HfZrO4 [Pc], Sc on Hf's site next to interstitial H, polar orthorhombic phase, Hf and Zr in alternate (001) planes, charge +1, spin 1/2, about C1 symmetry, nucleus: O with 1 Hf at 2.03 Å, 1 Sc at 2.11 Å and 1 Zr at 2.16 Å, 2.65 Å from the atom with the most spin
functional: r²SCAN on HSE06 geometries
remark: the sign means little, as η is near 1
¹⁷O nuclear quadrupole coupling e²Qq/h: 0.95 MHz

cubic scandia [Ia3̄], Al-F pair (AlSc–FO), ground-state configuration in each charge state
functional: DD-r²SCAN
remark: not checked against measurements
lowest eigenvalue of the elastic dipole tensor in charge state -1, with the Fermi level at the VBM (positive for lattice expansion): -7.1 eV
median eigenvalue of Pij for q = -1 and EF = Ev (positive = lattice expansion): -2.3 eV
elastic dipole tensor, max. principal value (q = -1, EF at VBM, > 0 for expansion): -1.4 eV

a-InGaO (In:Ga = 1:5), O atom (bonded to 3 Ga; 3.05 Å from the defect) at an O vacancy holding one H (charge +1; as H on metal; the missing O was bonded to 3 Ga; nearest metals Ga at 1.5 Å, Ga at 1.9 Å, Ga at 3.4 Å, Ga at 3.6 Å and Ga at 3.6 Å)
functional: LAK on r²SCAN geometries
remark: such values missed their lab check; a learned potential made the glass; includes a lasting rearrangement of the glass
oxygen-17 quadrupolar coupling C_Q: 5.58 MHz

2H-aluminum nitride, B-vacancy pair (BAl–VN), total magnetic moment 1 μB for q = -2 and 0 μB for q = -3, metastable configuration at q = -2
functional: DD-r²SCAN
remark: it has rearranged away from the named sites; one charge is never the lowest (negative U); the same atoms are lower as another defect; such values missed their lab check
full width at half maximum of the emission band at 0 K for hole capture at charge -3: 0.52 eV

bilayer of WSiGeN4 (N-Ge-N-W-N-Si-N from the bottom) on MoSi2N4 in AbBcBbA BaAcAaB stacking, stacking notation starts at the bottom, capitals mark anions, common in-plane lattice imposed on the layers
functional: HSE06 on r²SCAN+rVV10 geometries
remark: not checked against measurements
theoretical bandgap: 2.14 eV

amorphous InGaZnO_x (In/Ga/Zn molar ratio 1/3/6), Ga atom (bonded to 4 O; 3.98 Å from the defect) at an O vacancy holding one H (charge +1; as H on metal; the missing O was bonded to 1 Ga and 3 Zn; nearest metals Zn at 1.6 Å, Ga at 2.3 Å, Zn at 2.5 Å, Ga at 3.0 Å and Zn at 3.2 Å)
functional: r2SCAN meta-GGA
remark: such values missed their lab check; a learned potential made the glass
quadrupole interaction constant C_Q of the ⁷¹Ga nucleus: -12.2 MHz
electric field gradient asymmetry parameter: 0.49

amorphous In-Ga oxide (In:Ga = 3:1), Ga atom (bonded to 4 O; 2.83 Å from the defect) at an O vacancy holding one H (charge +1; as H on metal; the missing O was bonded to 3 In; nearest metals In at 2.2 Å, In at 2.5 Å, In at 2.6 Å, In at 2.8 Å and Ga at 3.0 Å)
functional: r2SCAN meta-GGA
remark: such values missed their lab check; a learned potential made the glass
quadrupole interaction constant C_Q of the ⁷¹Ga nucleus: -7.9 MHz
electric field gradient asymmetry parameter: 0.66

H on O's site in a stack of amorphous HfO₂ between TiN(001) electrodes, site coordinated to 2 Hf and 1 Ti, 1.8 Å from the electrode's surface plane at interface 1, 8.6×10¹³ cm⁻²
functional: LAK
remark: one site in one model; not checked against measurements
E_f at the electrode's EF (H₂ and O₂ molecule references): 5.19 eV

amorphous Ga-Zn oxide (Ga:Zn = 1:2), Ga atom (with a share of the trapped electrons; neighbours O at 1.90, 1.94 and 1.97 Å; nearest metal Zn at 2.40 Å; 1.92 Å from the defect) at an O vacancy holding one H (charge -1; as H on metal; the missing O was bonded to 2 Ga and 1 Zn; nearest metals Zn at 1.8 Å, Ga at 1.9 Å, Ga at 2.1 Å, Zn at 2.7 Å and Ga at 3.4 Å)
functional: r²SCAN ΔSCF
remark: not checked against measurements; a learned potential made the glass; metals trap two of the electrons, and in HSE06 such forms are almost never as stable as charge +1; without the cell's charged background, about 0.2 eV higher per unit of positive charge
Ga 2p core-level binding energy shift relative to the Ga average in the defect-free film: -0.59 eV

SiH₂I adsorbate on the Si termination of CoSi₂(111) with an existing CO adlayer (3.6 CO nm⁻²), in-plane cell area 1.12 nm²
functional: RPBE//rev-vdW-DF2
remark: the same calculation in rev-vdW-DF2 missed its lab check on clean surfaces
formation energy w.r.t. SiH₄(g) + HI(g) + H₂(g): -0.57 eV
ΔΔE_ads vs. clean surface (positive = weaker binding): 0.51 eV

In₂O₃ (Ia-3) doped with bromine to 9.5×10²⁰ cm⁻³ (2.08% of the oxygen sites), periodic neutral impurities, r2SCAN lattice of the undoped host, spin-orbit coupling neglected
functional: TASK on r²SCAN geometries
remark: the same calculation in HSE06 missed its lab check
theoretical bandgap shift of the undoped host with the same number of added electrons and a uniform compensating background: -0.053 eV
absorption-edge upshift ΔE (undoped host + jellium, same electron concentration n): 1.084 eV
optical effective mass of the undoped host with the same number of electrons added in a jellium background: 0.395 m₀
unscreened ωp of the jellium-compensated pristine host at equal electron concentration: 1.83 eV

bare Ru(0001) substrate, ordered monolayer of the carboxylic acid C12H25NO2 (R-COOH → RCOO* + ½ H2, R = 11-aminoundecyl), areal density 3.97 nm⁻², 1-molecule supercell
functional: rev-vdW-DF2
number of gauche defects in the tails: 0 per cell
⟨N_bonds⟩ (molecule–surface): 2 per molecule
average adsorbate–substrate bond length d(O–Ru): 2.10 Å

hydroxyl-terminated α-Al₂O₃(0001), 15.3 bridging OH per nm², reaction O-Co(C5H5)* + H2O → O-Co(OH)* + CpH (co-reactant's ligand exchange; following O-H* + CoCp2 → O-Co(C5H5)* + CpH; the grafted Co is bonded to one O and two OH of the surface), A = 1.37 nm² per surface cell
functional: RPBE//r²SCAN+rVV10
remark: not checked against measurements; the reference surface isn't in its lowest form; the reference surface relaxed to a lower form; the surface rearranged as it relaxed
E_ads before reaction (negative = bound): -0.24 eV
reaction energy ΔE, separated reactants → separated products: 0.38 eV
energy of the adsorbed products relative to the separated reactants, before desorption: 0.61 eV
energy of desorption of the gaseous product: -0.23 eV

cubic diamond (carbon), Na at an interstitial site (Naᵢ), net charge -1 e
functional: r2SCAN meta-GGA
Na–C interatomic distance (2 closest C neighbours): 1.74 Å
longitudinal force constant ΦL(Na–C) for the 2 C atoms nearest to Na: 27.7 eV/Å²
interatomic distance r(Na–C) to the 3rd through 4th closest C atoms: 1.82 Å
Na–C stretching force constant for the 3rd to 4th nearest C atoms: 20.2 eV/Å²
5th shortest Na–C interatomic distance: 1.85 Å
bond-stretching force constant k between Na and its 5th closest C atom: 21.8 eV/Å²

reaction 2 Ni(EtCp)2(g) + 3 Al(CH3)3(g) + 5/2 H2(g) → Ni2Al3(s) + 4 cyclo[C(CHCH3)CHCHCHCH](g) + 9 CH4(g)
functional: RPBE//rev-vdW-DF2
remark: this method missed its lab check, putting depositions too far uphill
electronic reaction energy ΔEr: -7.18 eV
Gibbs free energy of reaction at 200 °C and 1 bar partial pressure of each gas: -9.73 eV
Gibbs free energy of reaction at 300 °C and 1 bar partial pressure of each gas: -10.30 eV
Gibbs free energy of reaction at 400 °C and 1 bar partial pressure of each gas: -10.84 eV

(0001) face of β-Si₃N₄ bearing 6.0 NH₂ and 6.0 NH per 100 Å², reaction N-Ta(NH2)2(NMe2)2* + NH3 → N-Ta(NH2)3(NMe2)* + HNMe2 (co-reactant's ligand exchange; following N-H* + Ta(NMe2)5 → N-Ta(NMe2)4* + HNMe2 and then N-Ta(NMe2)4* + NH3 → N-Ta(NH2)(NMe2)3* + HNMe2 and then N-Ta(NH2)(NMe2)3* + NH3 → N-Ta(NH2)2(NMe2)2* + HNMe2; the grafted Ta is bonded to one NH of the surface), in-plane supercell area of 1.50 nm²
functional: r²SCAN+rVV10
TS bond length of the new H-N bond: 1.30 Å
TS bond length of the new Ta-N bond: 2.30 Å
TS bond length of the scissile N-H bond: 1.27 Å
TS bond length of the scissile Ta-N bond: 2.29 Å
lower limit for the imaginary reaction-coordinate frequency of the activated complex: 1069 1/cm